compound; space group; system; functional; remark; result; experiment
ordered TaCuSiAs₀.₅P₀.₅; P4mm; -; HSE06; -; lowest optical phonon frequency at Γ (imaginary shown as negative) 64.28 cm⁻¹; -
Zr2VB4; Immm; +1.2% biaxial strain in the (001) plane; r2SCAN; -; "lattice parameter a 3.160 angstrom; unit-cell parameter b 3.393 angstrom; unit cell dimension c 14.62 angstrom; ρ 5.861 g/cm³; average nearest-neighbor distance ⟨dNN⟩ 2.045 angstrom; minimum distance from B to its nearest neighbors 1.721 angstrom"; -
Sc₂RuNi; P4/mmm; -; HSE06; -; "single-crystal elastic constant C33 240.5 GPa; single-crystal elastic constant C44 53.43 GPa; νH 0.279; longitudinal wave velocity of the polycrystalline aggregate 5.830 km s⁻¹; S-wave velocity of the polycrystalline material 3.226 km s⁻¹; elastic Debye temperature θD 424.6 K"; -
ordered Mg₀.₅Zn₀.₅O; I4₁/amd; -; PBEsol; -; bulk modulus B 174 GPa; -
Ca₂ZnSSe₂; Cmc2₁; -; PBEsol; -; "hole effective mass mh* harmonically averaged over directions 0.441 m0; G_Hill 14.18 GPa; Young's modulus (Voigt–Reuss–Hill average) 38.52 GPa; νH 0.358; longitudinal wave velocity of the polycrystalline aggregate 4.314 km s⁻¹"; -
SrHfO₃; Cmcm; ε_biax = -2% in the (001) plane; TASK; -; theoretical VBM–CBM gap 5.27 eV; unstrained SrHfO3 (cubic perovskite, Pm-3m): band gap = 6.1 eV
ordered AgInTe₀.₅Se₁.₅; C2; -; r2SCAN; without LO-TO splitting; highest Γ-point phonon frequency 203 cm⁻¹; -
ordered NaAuSe₁.₅S₀.₅; Amm2; -; WC; -; theoretical VBM–CBM gap 0.52 eV; -
ordered MnS₀.₂Se₀.₆Te₀.₂; R3m; -; SevenNet-l3i5 (machine-learned potential); not the ground state; lowest optical phonon frequency at Γ (imaginary shown as negative) 22.34 cm⁻¹; -
D022 VNi₃; -; applied [100]–[001] shear of +1.12%; optB88-vdW; -; theoretical VBM–CBM gap 0.00 eV; -
ZrMoS₄; Pm; +3% (001) biaxial strain, out-of-plane dimension fixed; HSE06+D3(BJ); without LO-TO splitting; highest Γ-point phonon frequency 406 cm⁻¹; -
MoNbCN; P2₁/m; -; HISS; -; theoretical VBM–CBM gap 0.00 eV; -
CaSnO3; R-3; -1% biaxial strain in the (0001) plane; DD-RSH-CAM; -; theoretical Eg (direct) 6.839 eV; -
ordered HgSe₀.₅Te₀.₅; P3m1; uniaxially strained by +1.5% along [11̄00]; r2SCAN; -; average volume per atom 32.6 Å³/atom; -
PbTe; P6₃/mmc; uniaxially strained by +0.8% along [112̄0]; HSE06; -; "theoretical Eg (direct) 0.480 eV; elastic strain energy 0.257 meV per atom; σ_uniaxial (tensile > 0) 0.299 GPa"; unstrained PbTe (rocksalt, Fm-3m): smallest direct gap = 0.32 eV (300 K)
Ag2Si; R-3m; on the lattice of Li2Si; r2SCAN+rVV10; -; electronic DOS in a window of about ±0.2 eV centered on the Fermi energy 0.218 states/eV per atom; -
BaSrPdAg; Amm2; -2% biaxial strain in the (001) plane; MS1; -; average volume per atom 31.2 Å³/atom; -
ordered Cd₀.₂₅Zn₀.₇₅S₀.₅Se₀.₅; R3m; -; MACE-MPA-0+D3(BJ) (machine-learned potential); -; bulk modulus B 63 GPa; -
PbCd4TeSe4; Cm; -; WC; -; theoretical VBM–CBM gap 1.18 eV; -
InGa2Al2As5; I-4m2; +1.5% uniaxial strain along [110]; HSE06; -; "lattice parameter a 4.095 angstrom; unit cell dimension c 28.77 angstrom; ρ 4.701 g/cm³; average nearest-neighbor distance ⟨dNN⟩ 2.488 angstrom; minimum distance from Ga to its nearest neighbors 2.473 angstrom; longest Ga bond length in the first coordination shell 2.483 angstrom"; -
Ti2Ag; I4/mmm; -; PBEsol; without LO-TO splitting; highest Γ-point phonon frequency 296 cm⁻¹; -
Ga₃Bi₃Te₄Se₂; P1̄; -; r2SCAN; -; lowest optical phonon frequency at Γ (imaginary shown as negative) -50.48 cm⁻¹; -
Ca2Ni; I4/mcm; -; PET-OMat-S (machine-learned potential); -; "single-crystal elastic constant C44 15.04 GPa; νH 0.272; longitudinal wave velocity of the polycrystalline aggregate 4.482 km s⁻¹; S-wave velocity of the polycrystalline material 2.507 km s⁻¹; elastic Debye temperature θD 281.4 K"; -
Nb₂MoZn; P4/mmm; -; rSCAN; doubtful; mean carrier speed at the Fermi energy 4.104 10⁵ m/s; -
ordered BaS₀.₂₅Se₀.₇₅; R3̄m; in the unit cell of Pb₄SSe₃; r2SCAN50+SOC; -; theoretical Eg (direct) 4.463 eV; -
PdPtGe₂; Pmn2₁; -; rev-vdW-DF2; doubtful: it includes the strain energy of another functional's geometry; formation energy per atom -0.46 eV per atom; -
HfSi; Cmcm; -; HSE06; doubtful; mean carrier speed at the Fermi energy 6.338 10⁵ m/s; -
AgGeBi; P3m1; -; HSE03+SOC; -; lowest optical phonon frequency at Γ (imaginary shown as negative) 44.90 cm⁻¹; -
PdIn2; I4/mcm; -; HISS+SOC; -; theoretical VBM–CBM gap 0.00 eV; -
ordered W₀.₇₅Mo₀.₂₅Se₂; P6̄m2; -; GFN1-xTB (tight binding); doubtful: it relaxed to a cell whose proportions differ from the given one's by over 8%; lowest optical phonon frequency at Γ (imaginary shown as negative) 14.73 cm⁻¹; -
InSi₅; P4/mmm; -; PET-OMAD-S (machine-learned potential); -; formation energy per atom 0.34 eV per atom; -
CsLuO₂; R3̄m; -; TPSSh; -; theoretical Eg (direct) 3.599 eV; -